Q: What does DD-RSH-CAM give for Cd1 O5 Zn4 in I4̄m2?
A: The calculated band gap by DD-RSH-CAM is 2.97 eV.

Q: What does r2SCAN give for B6 Ba6 O18 Sr1 Zr1 in R3̄?
A: The elongation of the equilibrium shape is 1.17, the flatness of the equilibrium shape is 1, the share of the equilibrium shape on its main form of face is 47 %, the mean surface energy of the equilibrium shape is 0.81 J/m², the formation energy of a 5 nm particle is -3.007 eV per atom and the sphericity of the equilibrium shape is 0.924.